DFT results

r2SCAN run on Sc12Ni5Sn (space group Immm) finished: saturation magnetisation μ_0M_s = 0.025 T, spin polarization of the density of states at the Fermi level = 14 %
r2SCAN run on RhPtBi2 (space group P-3m1) finished: computed band-gap energy = 0.0 eV
r2SCAN run on Ti3ZnIn2 (space group P4/mmm) finished: electronic DOS at the Fermi energy = 0.45 per eV per atom
r2SCAN run on Sc4Au3Zn (space group R-3m) finished: position of the reflectivity dip = 500 nm, reflectance R(λ_dip) = 33 %
r2SCAN run on MgZr4Co2In4 (space group P2/m) finished: bulk modulus B0 = 90 GPa
r2SCAN run on YNpAs2 (space group P4/mmm) finished: number of 4p electrons per arsenic atom in filled states = 3.8, EF-referenced center of mass of the occupied As 4p partial DOS = -2.42 eV
r2SCAN+rVV10 run on C20H18F4N2NiO6 (space group P-1) finished: ⟨V_Bader⟩(N) = 13.1 Å3, ⟨V_Bader⟩(H) = 5.6 Å3, ⟨V_Bader⟩(Ni) = 9.1 Å3, ⟨V_Bader⟩(C) = 9.4 Å3, ⟨V_Bader⟩(O) = 15.5 Å3, ⟨V_Bader⟩(F) = 15.8 Å3
r2SCAN run on Ir3Ga2Al (space group P4/mmm) finished: Vzz(Ga) = -0.35 ×10²¹ V/m², gallium electric field gradient (EFG) asymmetry parameter = 0.00, absolute value of the nuclear quadrupole coupling constant of gallium = 1.46 MHz, maximum gallium nuclear quadrupole resonance (NQR) frequency = 0.731 MHz, Vzz(Al) = 0.22 ×10²¹ V/m², aluminum electric field gradient (EFG) asymmetry parameter = 0.00
r2SCAN run on SrNiPd2Ga4 (space group R-3m) finished: lightness (L*) = 77, CIELAB a* = -1, CIELAB b* = 6, C* = 7
r2SCAN run on ScHfBi (space group I4/mmm) finished: absorption cross section per unit volume of a small sphere in water from 400 to 700 nm = 15 μm²/μm³, absorption cross section per unit volume of a small sphere in water from 700 to 1350 nm = 7.5 μm²/μm³
r2SCAN run on Sc4AgInAl2 (space group R-3m) (remark: metallic, and in good metals electrons carry most of the heat) finished: B/G = 2.36, vl = 5.23 km s⁻¹, transverse sound velocity = 2.72 km s⁻¹, average elastic wave velocity vm = 3.04 km s⁻¹, Debye temperature (ΘD) = 332 K, minimum lattice contribution to the thermal conductivity = 0.80 W m-1 K-1
r2SCAN run on Hf4Ga3 (space group P6/mmm) finished: formation energy per atom = -0.5 eV/atom
r2SCAN run on Y6ScMg5 (space group Immm) finished: partial DOS of Y 4d states at EF per eV and Y atom = 1.46, partial DOS of Sc 3d states at EF per eV and Sc atom = 1.32
r2SCAN run on Sr3La2N4 (space group C2/m) finished: lightness (L*) = 60, CIELAB a* = -6, CIELAB b* = 5, C* = 8
r2SCAN run on TiCuP2 (space group P4/nmm) finished: position of the reflectivity dip = 400 nm, reflectance R(λ_dip) = 46 %
r2SCAN run on TaFeIrGa (space group F-43m) finished: magnitude of the Fe spin magnetic moment with spin-orbit coupling = 2.10 μB
r2SCAN+rVV10 run on Cs2AgTaS4 (space group Fddd) finished: pressure coefficient of the band gap dE_g/dP = -52.9 meV/GPa, computed dE_g/d ln V = 0.95 eV, computed slope of the minimum direct gap vs. ln(V/V0) = 0.02 eV, K = 18.0 GPa
HSE06 run on K3CeSc2S6 (space group C2/m) finished: computed smallest direct band-gap energy Eg,dir = 2.72 eV
r2SCAN run on ScFeCoSi2 (space group I-4m2) finished: closest Co–Si contact distance = 2.22 Å, closest Fe–Si contact distance = 2.22 Å, closest Sc–Si contact distance = 2.95 Å
r2SCAN shifted to the HSE06 gap run on Cd2Ge7O16 (space group P-4b2) finished: refractive index extrapolated to infinite wavelength = 1.82, clamped-ion dielectric permittivity ε(∞) = 3.31, real part of the complex refractive index at 589 nm = 1.85, long-wavelength refractive-index anisotropy = 0.001, birefringence at 589 nm = 0.002, Abbe's number = 44
r2SCAN run on ZrTiN (space group C2/m) finished: resistivity–mean free path product along the worst axis = 26.6 ×10⁻¹⁶ Ω m², spin polarization of the current = 7 %
r2SCAN run on Li5ReO5 (space group C2/m) finished: mean net atomic charge of Li from Bader analysis = 0.89 e, mean net atomic charge of Re from Bader analysis = 2.54 e, mean net atomic charge of O from Bader analysis = -1.40 e
r2SCAN run on Ti2V2Ir (space group I4/mmm) finished: ⟨V_Bader⟩(Ti) = 10.4 Å3, ⟨V_Bader⟩(V) = 14.8 Å3, ⟨V_Bader⟩(Ir) = 22.6 Å3
r2SCAN run on CaZn2IrO6 (space group C2/c) finished: formation energy per atom = -1.6 eV/atom
r2SCAN run on YNb2Co2 (space group I4/mmm) finished: R(450 nm) = 57 %, R(550 nm) = 52 %, R(633 nm) = 49 %, R(650 nm) = 49 %
r2SCAN run on CaY2S4 (space group Pnma) finished: formation energy per atom = -2.4 eV/atom
r2SCAN+rVV10 run on PaBr4 (space group I41/amd) finished: ⟨V_Bader⟩(Pa) = 20.0 Å3, ⟨V_Bader⟩(Br) = 34.0 Å3
r2SCAN run on Ta2O5 (space group C2/m) finished: B/G = 2.63, vl = 4.15 km s⁻¹, transverse sound velocity = 2.09 km s⁻¹, average elastic wave velocity vm = 2.34 km s⁻¹, Debye temperature (ΘD) = 268 K, minimum lattice contribution to the thermal conductivity = 0.69 W m-1 K-1 [observed: Ta2O5 (phase not stated): longitudinal speed of sound = 4.8 km/s (textured sputtered film, surface acoustic waves), transverse speed of sound = 2.6 km/s (textured polycrystalline sputtered film)]
r2SCAN run on HfZrTiPd4As4 (space group Pm) finished: Vzz(Hf) = -7.72 ×10²¹ V/m², hafnium electric field gradient (EFG) asymmetry parameter = 0.04, absolute value of the nuclear quadrupole coupling constant of hafnium = 629 MHz, maximum hafnium nuclear quadrupole resonance (NQR) frequency = 135 MHz, Vzz(Zr) = -3.37 ×10²¹ V/m², zirconium electric field gradient (EFG) asymmetry parameter = 0.01
r2SCAN run on Ni5IrCu2 (space group Immm) finished: dNN(Cu–Cu) = 2.51 Å, closest Ni–Ir contact distance = 2.51 Å, dNN(Ni–Ni) = 2.51 Å
HSE06 run on KPdHfF7 (space group Pnna) finished: computed band-gap energy = 4.1 eV
r2SCAN run on antiferroelectric orthorhombic NaNbO3 (space group Pbcm) finished: mean net atomic charge of Na from Bader analysis = 0.89 e, mean net atomic charge of Nb from Bader analysis = 2.88 e, mean net atomic charge of O from Bader analysis = -1.26 e